* RhPdSn$_6$ (C2/m): DFT-r2SCAN interband part of Im ε(ω) at a photon energy of 0.5 eV 95, interband part of Im ε(ω) at a photon energy of 0.75 eV 80, interband part of Im ε(ω) at a photon energy of 1 eV 73, interband part of Im ε(ω) at a photon energy of 1.25 eV 51, interband part of Im ε(ω) at a photon energy of 1.5 eV 32, interband part of Im ε(ω) at a photon energy of 2 eV 25
* Y$_2$AgAu$_3$ (P4mm): DFT-r2SCAN interband part of Im ε(ω) at a photon energy of 3 eV 12, interband part of Im ε(ω) at a photon energy of 5 eV 7.2
* Hf$_3$TaNi$_{12}$ (P4/mmm): DFT-r2SCAN interband part of Im ε(ω) at a photon energy of 0.5 eV 13, interband part of Im ε(ω) at a photon energy of 0.75 eV 12, interband part of Im ε(ω) at a photon energy of 1 eV 14, interband part of Im ε(ω) at a photon energy of 1.25 eV 18, interband part of Im ε(ω) at a photon energy of 1.5 eV 35, interband part of Im ε(ω) at a photon energy of 2 eV 41
* Zr$_2$Ru$_5$GaB$_2$ (P4/mbm): DFT-r2SCAN interband part of Im ε(ω) at a photon energy of 0.5 eV 52, interband part of Im ε(ω) at a photon energy of 0.75 eV 35, interband part of Im ε(ω) at a photon energy of 1 eV 26, interband part of Im ε(ω) at a photon energy of 1.25 eV 22, interband part of Im ε(ω) at a photon energy of 1.5 eV 18, interband part of Im ε(ω) at a photon energy of 2 eV 19